Compound & Space group & System & Functional & Remark & Lowest thermodynamically stable charge state [e] \\
\hline
tungstenite (WS2) & P63/mmc & gadolinium substituting for tungsten & r²SCAN+rVV10 with HSE06 band edges & a charge may not be stable; this method missed its lab check & -3 \\
sphalerite ZnTe & - & ruthenium substituting for zinc & DD-RSH-CAM & - & -1 \\
monoclinic Al7 N8 Sc1 & Cm & molybdenum substituting for aluminum, ordered alloy, Wyckoff position 2a, coordinated by 4 N at an average distance of 1.91 Å & DD-RSH-CAM & a charge may not be stable & -2 \\
zinc-blende GeSi & - & palladium substituting for germanium & HSE06 & a further charge may be stable; a charge may not be stable & -2 \\
zinc-blende InP & F-43m & interstitial Si & HSE06 & a lower state may be missing; the guest may have taken a host atom's site; a further charge may be stable; this method missed its lab check & 0.00 \\
monoclinic Hf1 O4 Zr1 & P21 & carbon substituting for hafnium, alloy with an ordered atomic arrangement & DD-RSH-CAM & - & -4 \\
diamond (C) & - & substitutional gallium impurity & HSE06 & not checked against measurements & -1 \\
tetragonal Ge1 Si3 & P-4m2 & fluorine substituting for germanium, alloy with an ordered atomic arrangement & r²SCAN with HSE06 band edges & a charge may not be stable; this method missed its lab check & -1 \\
tetragonal BaTiO3 & - & copper substituting for titanium & DD-RSH-CAM & the perfect host is probably unstable at 0 K; a charge may not be stable; a further charge may be stable; this method missed its lab check & -3 \\
rock-salt MgO & - & nitrogen substituting for oxygen & r²SCAN with HSE06 band edges & this method missed its lab check & -1 \\
monoclinic As2Se3 & P21/c & aluminum substituting for arsenic, 4e Wyckoff site, 3 Se neighbours, mean distance 2.42 Å & HSE06 & a further charge may be stable; a charge may not be stable; a lower state may be missing & -2 \\
C40 MoSi2 & - & boron interstitial defect & DD-RSH-CAM & a lower state may be missing; this method missed its lab check & 0.00 \\